Compound & Symmetry & Method & Remark & Energy of formation [eV/atom] & experimental value \\
\hline
Ti6Al2C & Fm-3m & HSE06 & - & -0.47 & - \\
Ba$_2$Cd$_2$P$_2$O & I4/mmm, tetragonal & WC & doubtful: it includes the strain energy of another functional's geometry & -0.90 & - \\
Pd$_2$Ni$_2$GeSi & P4mm, tetragonal & r2SCAN & - & -0.55 & - \\
Cs$_2$O$_8$IBr & I$\bar{4}$m2, tetragonal & HSE06 & - & -0.49 & - \\
Na$_3$AgBr$_3$I & Cm, monoclinic & r2SCAN & - & -1.41 & - \\
Pt$_2$B & Pnnm, orthorhombic & r2SCAN & - & -0.29 & - \\
sodium tellurate(VI) (Na$_2$TeO$_4$) & I4/mmm, tetragonal & LDA & doubtful: it includes the strain energy of another functional's geometry & -1.64 & Na2TeO4 (phase not stated): formation enthalpy = -313 kcal/mol, or -1.94 eV/atom (298 K) \\
BaBiAsB2O7 & R3 & r2SCAN & - & -2.22 & - \\
Pd3Se2 & R32 & r2SCAN & - & -0.32 & - \\
FeNi2HgN & P4/mmm & SevenNet-l3i5 (machine-learned potential) & - & 0.05 & - \\
barium bismuth oxide (BaBiO$_3$) & P$\bar{1}$, triclinic & LDA & doubtful: it includes the strain energy of another functional's geometry & -2.20 & - \\
Ca$_2$ZnPAs & Cmc2$_1$, orthorhombic & r2SCAN & - & -1.16 & - \\